DFT results

interstitial H in amorphous Ga-Zn-O with an Ga/Zn atomic ratio of 2/1, mean over sites, E$_F$ = E$_{CBM}$, vs. ½H$_2$
functional: DFT (r2SCAN)
remark: a learned potential made the glass; not checked against measurements
formation energy at charge +1: -0.31 eV
formation energy at charge -1: 0.49 eV
formation energy E$_{form}$ at net charge -1, using only hydride-type structures at net charge -1: 0.69 eV

Ru(0001) (clean surface), F atom (bonded to Ta; F-Ta 1.87 Å) of intact adsorbed TaF5, adsorbate coverage of 0.99 per nm²
functional: RPBE ΔSCF on r2SCAN+rVV10 geometries
remark: its lab check passed, but had no case like this
binding energy of the F 1s photoemission line (zero at the Fermi level, calibrated using one measured line): 684.34 eV

B2 ScAg (space group Pm-3m), r2SCAN structure
functional: r2SCAN with spin–orbit coupling
ballistic-limit conductance per cross-sectional area, current crossing the (001) plane: 0.677 ×10¹⁵ S/m²
ballistic-limit conductance per cross-sectional area, current crossing the (110) plane: 0.759 ×10¹⁵ S/m²
ballistic-limit conductance per cross-sectional area, current crossing the (111) plane: 0.801 ×10¹⁵ S/m²

wurtzite Al$_{0.75}$Sc$_{0.25}$N:O with 12.5% anion-site substitution and 4.17% of cation sites vacant for charge compensation, fully relaxed, single Al$_{34}$Sc$_{12}$N$_{42}$O$_6$ SQS, single domain
functional: DFT-PBEsol
remark: not checked against measurements
stress-form piezoelectric constant (e33): 2.11 C m⁻²
stress-form piezoelectric constant (e31): -0.61 C m⁻²
stress-form piezoelectric constant (e15): -0.25 C m⁻²
substrate-clamped piezoelectric coefficient (e$_{31}$,f): -1.75 C m⁻²